Formula; Symmetry; Method; Remark; Electron mobility at 300 K (along c) [cm²/(V s)]; Hole mobility at 300 K (mean over directions) [cm²/(V s)]; Hole mobility at 300 K (in the basal plane) [cm²/(V s)]; Hole mobility at 300 K (along c) [cm²/(V s)]
AlBP₂; R3m; PBEsol on HSE06 bands with spin–orbit coupling; doubtful; 662.7; 309.2; 414.1; 99.32